First-principles data

compound & space group & system & theory & result \\
\hline
Ba2PtI & P2_1/m, monoclinic & - & PBEsol & compression modulus 30 GPa \\
ordered BCl1.5I1.5 & P-6, hexagonal & 0.5 GPa & HSE06+D3 & theoretical band-gap energy 3.59 eV \\
Zn2HfO4 & Cmmm, orthorhombic & - & LDA & electron band mass 0.32 m_e \\
Sn3As4 & P-43m & - & HSE06 & theoretical band-gap energy 1.03 eV \\